Simulation summary

Calculations on the aqueous conversion of [TeCl2(OH)2(H2O)] (distorted square pyramidal, singlet) to [TeCl2(OH)2(H2O)2] (octahedral, singlet) (stoichiometry completed with H₂O(l)) with ωB97M-V/SMD//B3LYP-D4 with no outer waters (remark: not checked against measurements) yield a standard Gibbs free energy change at 25 °C of 24.7 kJ/mol. With ωB97M-V/SMD//B3LYP-D4 with no outer waters, we obtain for the aqueous conversion of [Bi(NH2OH)(H2O)7]³⁺ (dodecahedral, singlet, ligand bound by 1 O on N, protonated at amine N) to [Bi(NH2OH)(H2O)8]³⁺ (tricapped trigonal prismatic, singlet, ligand bound by 1 amine N, protonated at O on N) (balanced by liquid water; ligand, in any protonation state: hydroxylamine) (remark: not checked against measurements) a standard Gibbs free energy change at 25 °C of 21.1 kJ/mol. With ωB97M-V/SMD//B3LYP-D4 with no outer waters, we obtain for the aqueous conversion of [Zn(C6H4O2)(H2O)4] (octahedral, singlet, ligand bound by 2 phenolic O) to [Zn(C6H4O2)(H2O)3] (trigonal bipyramidal, singlet, ligand bound by 2 phenolic O) (balanced by liquid water; ligand, in any protonation state: catecholate) (remark: not checked against measurements) a standard Gibbs free energy change at 25 °C of -5.1 kJ/mol. With r²SCAN-D4/SMD//B3LYP-D4 with no outer waters, we obtain for the aqueous conversion of [Co(NCS)(H2O)5]⁺ (octahedral, quartet, ligand bound by 1 N) to [Co(NCS)(H2O)4]⁺ (trigonal bipyramidal, quartet, ligand bound by 1 N) (balanced by liquid water; ligand, in any protonation state: thiocyanate) (remark: not checked against measurements) a standard Gibbs free energy change at 25 °C of 16.7 kJ/mol. With ωB97M-V/SMD//B3LYP-D4 with no outer waters, we obtain for the aqueous conversion of [Co(C6H5O7)(H2O)3]⁻ (octahedral, quartet, ligand bound by 1 alcohol OH and 2 carboxyl O, protonated at coordinated alcohol O) to [Co(C6H5O7)(H2O)2]⁻ (trigonal bipyramidal, quartet, ligand bound by 1 alcohol OH and 2 carboxyl O, protonated at coordinated alcohol O) (balanced by liquid water; ligand, in any protonation state: citrate) (remark: not checked against measurements) a standard Gibbs free energy change at 25 °C of 19.4 kJ/mol. With LC-ωPBE-D3(BJ)/SMD//B3LYP-D4 with no outer waters, we obtain for the aqueous conversion of [Cu(HO2)(OH)(H2O)3] (square pyramidal, doublet, ligand bound by 1 O, protonated at O) to [Cu(O2)(H2O)] (linear, doublet, ligand bound by 1 O) (balanced by liquid water; ligand, in any protonation state: peroxide) (remark: not checked against measurements) a standard Gibbs free energy change at 25 °C of -27.0 kJ/mol. Calculations on the aqueous conversion of [Co(OH)(H2O)5]⁺ (octahedral, quartet) to [Co(OH)(H2O)3]⁺ (tetrahedral, quartet) (balanced by liquid water) with r²SCAN-D4/SMD//B3LYP-D4 with no outer waters (remark: not checked against measurements) yield a standard Gibbs free energy change at 25 °C of 18.8 kJ/mol. Calculations on the aqueous conversion of [ScF(OH)(H2O)4]⁺ (octahedral, singlet) to [ScF(OH)(H2O)5]⁺ (pentagonal bipyramidal, singlet) (balanced by liquid water) with ωB97M-V/SMD//B3LYP-D4 with no outer waters (remark: not checked against measurements) yield a standard Gibbs free energy change at 25 °C of 18.9 kJ/mol. With ωB97M-V/SMD//B3LYP-D4 with 12 explicit outer waters and a learned potential's vibrations, we obtain for the aqueous conversion of [Zn(HO2)(H2O)5]⁺ (octahedral, singlet, ligand bound by 1 O, protonated at O) to [Zn(H2O2)(OH)(H2O)4]⁺ (octahedral, singlet, ligand bound by 1 OH, protonated at O and coordinated O) (balanced by liquid water; ligand, in any protonation state: peroxide) (remark: not checked against measurements; unsure by about 10 kJ/mol) a standard Gibbs free energy change at 25 °C of 9.0 kJ/mol. With LC-ωPBE-D3(BJ)/SMD//B3LYP-D4 with no outer waters, we obtain for the aqueous conversion of [CoF4(OH)(H2O)]²⁻ (octahedral, singlet) to [CoF4(OH)]²⁻ (trigonal bipyramidal, quintet) (balanced by liquid water) (remark: not checked against measurements) a standard Gibbs free energy change at 25 °C of -39.5 kJ/mol. With ωB97M-V/SMD//B3LYP-D4 with 12 explicit outer waters and a learned potential's vibrations, we obtain for the aqueous conversion of [Cu(C4H4O6)(H2O)3] (octahedral, doublet, ligand bound by 1 alcohol OH and 2 carboxyl O, protonated at alcohol O and coordinated alcohol O) to [Cu(C4H4O6)(H2O)4] (square pyramidal, doublet, ligand bound by 1 carboxyl O, protonated at alcohol O ×2) (balanced by liquid water; ligand, in any protonation state: L-tartrate) (remark: not checked against measurements; unsure by about 10 kJ/mol) a standard Gibbs free energy change at 25 °C of 17.0 kJ/mol. Calculations on the aqueous conversion of [MoO3F(H2O)]⁻ (distorted trigonal bipyramidal, singlet) to [MoO3F]⁻ (tetrahedral, singlet) (balanced by liquid water) with PBE0-D3(BJ)/SMD//B3LYP-D4 with no outer waters (remark: not checked against measurements) yield a standard Gibbs free energy change at 25 °C of -19.4 kJ/mol. Calculations on the aqueous conversion of [La(C2H4O7P2)(H2O)5]⁻ (square antiprismatic, singlet, ligand bound by 3 phosphoryl O, protonated at alcohol O) to [La(C2H4O7P2)(H2O)4]⁻ (capped trigonal prismatic, singlet, ligand bound by 3 phosphoryl O, protonated at alcohol O) (balanced by liquid water; ligand, in any protonation state: 1-hydroxyethane-1,1-diphosphonate) with ωB97M-V/SMD//B3LYP-D4 with 12 explicit outer waters and a learned potential's vibrations (remark: not checked against measurements; unsure by about 10 kJ/mol) yield a standard Gibbs free energy change at 25 °C of 13.0 kJ/mol. Calculations on the aqueous conversion of [TaO(H3SiO4)(OH)3(H2O)]⁻ (distorted octahedral, singlet, ligand bound by 1 O, protonated at O ×3) to [TaO(H3SiO4)(OH)3]⁻ (square pyramidal, singlet, ligand bound by 1 O, protonated at O ×3) (balanced by liquid water; ligand, in any protonation state: silicate) with r²SCAN-D4/SMD//B3LYP-D4 with no outer waters (remark: not checked against measurements) yield a standard Gibbs free energy change at 25 °C of 5.4 kJ/mol. With ωB97M-V/SMD//B3LYP-D4 with 12 explicit outer waters and a learned potential's vibrations, we obtain for the aqueous conversion of [Cu(N2H4)(H2O)3]⁺ (tetrahedral, singlet, ligand bound by 1 amine N) to [Cu(N2H4)(H2O)2]⁺ (T-shaped, singlet, ligand bound by 1 amine N) (balanced by liquid water; ligand, in any protonation state: hydrazine) (remark: not checked against measurements; unsure by about 10 kJ/mol) a standard Gibbs free energy change at 25 °C of 5.0 kJ/mol. Calculations on the aqueous conversion of [MoO2(C2H4NO2)(C2H5NO2)(OH)] (distorted octahedral, singlet, ligand bound by 1 amine N and 2 carboxyl O, protonated at amine N) to [MoO2(C2H4NO2)2] (octahedral, singlet, ligand bound by 2 amine N and 2 carboxyl O) (balanced by liquid water; ligand, in any protonation state: glycinate) with ωB97M-V/SMD//B3LYP-D4 with no outer waters (remark: not checked against measurements) yield a standard Gibbs free energy change at 25 °C of 12.3 kJ/mol. With ωB97M-V/SMD//B3LYP-D4 with no outer waters, we obtain for the aqueous conversion of [VO(H2O)5]²⁺ (octahedral, doublet) to [VO(H2O)4]²⁺ (square pyramidal, doublet) (stoichiometry completed with H₂O(l)) (remark: not checked against measurements) a standard Gibbs free energy change at 25 °C of 27.4 kJ/mol. Calculations on the aqueous conversion of [Ca(HO2)(H2O)6]⁺ (distorted dodecahedral, singlet, ligand bound by 1 O and 1 OH, protonated at coordinated O) to [Ca(HO2)(H2O)5]⁺ (pentagonal bipyramidal, singlet, ligand bound by 1 O and 1 OH, protonated at coordinated O) (balanced by liquid water; ligand, in any protonation state: peroxide) with r²SCAN-D4/SMD//B3LYP-D4 with no outer waters (remark: not checked against measurements) yield a standard Gibbs free energy change at 25 °C of -3.6 kJ/mol. Calculations on the aqueous conversion of [NbO(C2O4)(OH)(H2O)2] (distorted octahedral, singlet, ligand bound by 2 carboxyl O) to [NbO(C2HO4)(OH)2(H2O)2] (octahedral, singlet, ligand bound by 1 carboxyl O, protonated at carboxyl O) (balanced by liquid water; ligand, in any protonation state: oxalate) with PBE0-D3(BJ)/SMD//B3LYP-D4 with no outer waters (remark: not checked against measurements) yield a standard Gibbs free energy change at 25 °C of 16.9 kJ/mol. With ωB97M-V/SMD//B3LYP-D4 with no outer waters, we obtain for the aqueous conversion of [Cu(C2H3O2)2]⁻ (linear, singlet, ligand bound by 2 carboxyl O) to [Cu(C2H3O2)2(H2O)]⁻ (T-shaped, singlet, ligand bound by 2 carboxyl O) (balanced by liquid water; ligand, in any protonation state: acetate) (remark: not checked against measurements) a standard Gibbs free energy change at 25 °C of 23.6 kJ/mol. With LC-ωPBE-D3(BJ)/SMD//B3LYP-D4 with no outer waters, we obtain for the aqueous conversion of [MoF(OH)4(H2O)]⁻ (distorted octahedral, triplet) to [MoF(OH)4]⁻ (trigonal bipyramidal, triplet) (stoichiometry completed with H₂O(l)) (remark: not checked against measurements) a standard Gibbs free energy change at 25 °C of -15.1 kJ/mol. With LC-ωPBE-D3(BJ)/SMD//B3LYP-D4 with no outer waters, we obtain for the aqueous conversion of [Ga(C2H6O2)(H2O)4]³⁺ (octahedral, singlet, ligand bound by 2 alcohol OH, protonated at coordinated alcohol O ×2) to [Ga(C2H6O2)(H2O)5]³⁺ (octahedral, singlet, ligand bound by 1 alcohol OH, protonated at alcohol O and coordinated alcohol O) (balanced by liquid water; ligand, in any protonation state: ethylene glycol) (remark: not checked against measurements) a standard Gibbs free energy change at 25 °C of -4.4 kJ/mol. Calculations on the aqueous conversion of [MoO2(C2H4NO2)(OH)(H2O)] (distorted octahedral, singlet, ligand bound by 1 amine N and 1 carboxyl O) to [MoO3(C2H5NO2)] (tetrahedral, singlet, ligand bound by 1 carboxyl O, protonated at amine N) (balanced by liquid water; ligand, in any protonation state: glycinate) with LC-ωPBE-D3(BJ)/SMD//B3LYP-D4 with no outer waters (remark: not checked against measurements) yield a standard Gibbs free energy change at 25 °C of 3.5 kJ/mol. Calculations on the aqueous conversion of [In(C2HO4)(H2O)6]²⁺ (pentagonal bipyramidal, singlet, ligand bound by 1 carboxyl O, protonated at carboxyl O) to [In(C2HO4)(H2O)4]²⁺ (octahedral, singlet, ligand bound by 2 carboxyl O, protonated at carboxyl O) (balanced by liquid water; ligand, in any protonation state: oxalate) with r²SCAN-D4/SMD//B3LYP-D4 with no outer waters (remark: not checked against measurements) yield a standard Gibbs free energy change at 25 °C of -10.8 kJ/mol. Calculations on the aqueous conversion of [CeCl(H2O)7]³⁺ (square antiprismatic, singlet) to [CeCl(H2O)8]³⁺ (tricapped trigonal prismatic, singlet) (stoichiometry completed with H₂O(l)) with r²SCAN-D4/SMD//B3LYP-D4 with no outer waters (remark: not checked against measurements) yield a standard Gibbs free energy change at 25 °C of -3.0 kJ/mol. With LC-ωPBE-D3(BJ)/SMD//B3LYP-D4 with no outer waters, we obtain for the aqueous conversion of [Sc(NO3)(H2O)5]²⁺ (pentagonal bipyramidal, singlet, ligand bound by 2 O) to [Sc(NO3)(H2O)7]²⁺ (square antiprismatic, singlet, ligand bound by 1 O) (balanced by liquid water; ligand, in any protonation state: nitrate) (remark: not checked against measurements) a standard Gibbs free energy change at 25 °C of 41.5 kJ/mol. Calculations on the aqueous conversion of [Sr(H2O)9]²⁺ (tricapped trigonal prismatic, singlet) to [Sr(H2O)7]²⁺ (capped trigonal prismatic, singlet) (stoichiometry completed with H₂O(l)) with LC-ωPBE-D3(BJ)/SMD//B3LYP-D4 with no outer waters (remark: not checked against measurements) yield a standard Gibbs free energy change at 25 °C of -8.9 kJ/mol. Calculations on the aqueous conversion of [CuI(H2O)3] (distorted tetrahedral, singlet) to [CuI(H2O)] (linear, singlet) (stoichiometry completed with H₂O(l)) with LC-ωPBE-D3(BJ)/SMD//B3LYP-D4 with no outer waters (remark: not checked against measurements) yield a standard Gibbs free energy change at 25 °C of -14.0 kJ/mol. With PBE0-D3(BJ)/SMD//B3LYP-D4 with no outer waters, we obtain for the aqueous conversion of [Zn(S2O3)(H2O)5] (octahedral, singlet, ligand bound by 1 S) to [Zn(S2O3)(H2O)4] (trigonal bipyramidal, singlet, ligand bound by 1 S) (balanced by liquid water; ligand, in any protonation state: thiosulfate) (remark: not checked against measurements) a standard Gibbs free energy change at 25 °C of -2.7 kJ/mol. With PBE0-D3(BJ)/SMD//B3LYP-D4 with no outer waters, we obtain for the aqueous conversion of [Bi(C3H4N2)(H2O)7]³⁺ (dodecahedral, singlet, ligand bound by 1 ring N, protonated at ring N) to [Bi(C3H4N2)(H2O)6]³⁺ (pentagonal bipyramidal, singlet, ligand bound by 1 ring N, protonated at ring N) (balanced by liquid water; ligand, in any protonation state: imidazole) (remark: not checked against measurements) a standard Gibbs free energy change at 25 °C of 5.4 kJ/mol. Calculations on the aqueous conversion of [Cu(C5H7NO4)(H2O)3] (square pyramidal, doublet, ligand bound by 1 amine N and 1 carboxyl O) to [Cu(C5H7NO4)(H2O)2] (square pyramidal, doublet, ligand bound by 1 amine N and 2 carboxyl O) (balanced by liquid water; ligand, in any protonation state: L-glutamate) with r²SCAN-D4/SMD//B3LYP-D4 with no outer waters (remark: not checked against measurements) yield a standard Gibbs free energy change at 25 °C of 6.1 kJ/mol. With PBE0-D3(BJ)/SMD//B3LYP-D4 with no outer waters, we obtain for the aqueous conversion of [NbOF(OH)4]²⁻ (octahedral, singlet) to [NbO2F(OH)2]²⁻ (trigonal bipyramidal, singlet) (stoichiometry completed with H₂O(l)) (remark: not checked against measurements) a standard Gibbs free energy change at 25 °C of -2.8 kJ/mol.